Calculated properties

compound  space group  case  method  remark  result
Au2Ag3  R-3m  (10-11) face, 9.9 Å film  r2SCAN+SOC  -  surface energy σ 1.07 J/m²
Ba3Ag5  -  (110) film, about 9 Å thick  PBEsol  -  WF 2.65 eV
Ca2Pd2Ga  C2/c  -  r2SCAN  -  formation energy from the elements -0.80 eV atom⁻¹
MnFe7  I4/mmm  (100) surface, 7.9 Å film  PBEsol  -  WF 4.98 eV
BaNi3  R-3m  (11-20) face, 6.1 Å film  LDA  -  DOS within ~0.2 eV of E_F 1.457 states/eV per atom; spin polarization near the Fermi level -52.09 %; maximum site-projected spin moment 0.522 Bohr magnetons
ZrPtSi2  Cmcm  Ga_{Si} (3-fold site), 1 in 36  HSE06  -  DOS within ~0.4 eV of E_F 0.196 states/eV per atom
YbCuAl2  C2/m  Hf_{Yb} (20-fold site), 1 in 9  N12  -  DOS within ~0.4 eV of E_F 0.436 states/eV per atom
Ga6Al2N7P  P3m1  neutral N vacancy (site 4 of 7), 48-atom cell  r2SCAN+D3(BJ)  -  DOS within ~0.4 eV of E_F 0.088 states/eV per atom
MgCdHgS3  Imm2  -  PBEsol  -  volume per atom 24.1 A^3/atom
Co2Ni3Al5  P4/mmm  -  PBEsol  -  lattice constant a 2.825 Å; unit-cell parameter c 14.47 Å
Mg3Y3PdCu2  P-62m  (10-10) face, 19.2 Å film  r2SCAN  -  avg. NN distance r_NN 2.810 Å; film thickness (nucleus to nucleus) 17.78 Å; smallest interatomic separation 2.678 Å
Mg4Ag4Bi3Sb  I4mm  -  PBEsol  -  DOS within ~0.4 eV of E_F 0.221 states/eV per atom; ΔE_mix vs. P4/nmm MgAgBi and P4/nmm MgAgSb 4.047 meV/atom
stannite Cu2CdSiTe4  I-42m  Sb substituting for Te, 1 in 16  r2SCAN  -  lattice constant a 6.126 Å; unit-cell parameter c 11.93 Å; average nearest-neighbor distance at the 4-coordinate dopant site 2.601 Å; per-atom volume change ΔV/V_0 -0.131 %
HfTe  P-6m2  Hf_{Te}^0, 36-atom cell  r2SCAN  -  DOS within ~0.4 eV of E_F 0.358 states/eV per atom
Ta2NbSe12I  P-421c  -  HISS  doubtful: the cells may differ in a second way, such as a distortion that only some of them made, so their differences needn't come from the stated change  ΔE_mix vs. P4/mnc Nb3Se12I and P4/mnc Ta3Se12I -6.518 meV/atom
L21 YCu2In  -  -  HISS  -  calculated band-gap energy 0.00 eV